| compound | symmetry | case | method | remark | electron affinity [eV] |
|---|---|---|---|---|---|
| lanthanum tantalum oxynitride (LaTaON$_{2}$) | No. 69 | (001) surface plane, TaON termination above LaN, from the bulk band edges | DFT (r2SCAN) | - | 4.29 |
| copper iron indium selenide (CuFe$_{2}$InSe$_{4}$) | No. 121 | (112) surface plane, 3 Se termination above Se, from the bulk band edges | DFT (r2SCAN) | - | 5.20 |
| YInTeSe (11$\bar{2}$0) | No. 160 | YInTeSe termination above YInTeSe, from the bulk band edges | hybrid DFT (HSE06) | - | 3.00 |
| Sr4OCl6 | P63mc | (10-10) surface, ending in Cl over 2 Cl, from the bulk band edges | hybrid DFT (HSE06) | - | 1.23 |
| CaSiTeO$_{6}$ (11$\bar{2}$0) | No. 149 | O termination above O and O, from the bulk band edges | DFT (r2SCAN) | - | 3.97 |
| K(H$_{2}$SO$_{4}$)(HSO$_{4}$) | No. 14 | (011) surface plane, H termination above 2 O and H, from the bulk band edges | hybrid DFT (HSE06) | - | 0.58 |
| yttrium copper sulfide (YCuS$_{2}$) | No. 19 | (001) surface plane, S termination above YCu, from the bulk band edges | DFT (r2SCAN) | - | 4.20 |
| Ag$_{3}$SbO$_{4}$ (110) | No. 91 | AgO termination above SbO$_{2}$, from the bulk band edges | hybrid DFT (HSE06) | - | 5.15 |
| thallium neodymium telluride (TlNdTe$_{2}$) | No. 166 | (10$\bar{1}$10) surface plane, Te termination above TlNd, from the bulk band edges | r²SCAN+rVV10 | 4f levels left out | 3.57 |
| hafnium platinum indium antimonide (Hf$_{2}$Pt$_{2}$InSb) | No. 122 | (001) surface plane, a half layer of Pt termination above Hf$_{2}$InSb, from the bulk band edges | hybrid DFT (HSE06) | - | 3.55 |
| Ba$_{4}$P$_{2}$O (101) | No. 139 | BaO termination above Ba, from the bulk band edges | r²SCAN+rVV10 | - | 1.33 |
| zinc molybdenum nitride (Zn$_{3}$MoN$_{4}$) | No. 31 | (010) surface plane, Zn$_{2}$N$_{2}$ termination above ZnMoN, from the bulk band edges | DFT (r2SCAN) | - | 3.22 |
| C$_{2}$H$_{5}$CuINS (11$\bar{2}$0) | No. 159 | Cu termination above Cu and I, from the bulk band edges | r²SCAN+rVV10 | - | 3.74 |
| ordered Hf$_{0.5}$Zr$_{0.5}$O$_{2}$ (110) | No. 65 | O termination above Zr, from the bulk band edges | DFT (r2SCAN) | - | 3.60 |
| barium holmium oxide (Ba$_{3}$Ho$_{4}$O$_{9}$) | No. 155 | (10$\bar{1}$1) surface plane, O termination above O and Ba, from the bulk band edges | hybrid DFT (HSE06) | 4f levels left out | 0.72 |
| β-hafnium molybdate (110) | - | O termination above a half layer of Mo, O, O, 2 O and MoO, from the bulk band edges | hybrid DFT (HSE06) | - | 6.35 |